[DFT-r2SCAN] L21 ScPt2In: density of states within about 0.2 eV of the Fermi energy = 0.426 states/eV per atom, mean Fermi velocity ⟨vF⟩ = 8.011 10⁵ m/s
[DFT-PBEsol] tetragonal WMoC (space group I4_1md): density of states within about 0.2 eV of the Fermi energy = 0.399 states/eV per atom, Voigt–Reuss–Hill shear modulus = 190.8 GPa, polycrystalline Young's modulus (Hill) = 476.8 GPa, C11 = 712.4 GPa, C12 = 110.3 GPa, C13 = 176.3 GPa